Calculated properties

Formula, Case, Theory, Remark, Mean Born effective charge of Ti along a [e], Mean Born effective charge of Ti along b [e], Mean Born effective charge of Ti along c [e], Mean Born effective charge of Gd along a [e], Mean Born effective charge of Gd along b [e], Mean Born effective charge of Gd along c [e]
anatase TiO2 with 1 Gd for Ti and 1 F for O in 16 formula units, "lowest arrangement found, stress-free, space group Pm, the ideal anatase cell's axes a ≤ b", PBEsol on r2SCAN+rVV10 geometries, not checked against measurements; functionals give different space groups, 6.29, 6.39, 5.59, 3.73, 4.63, 4.29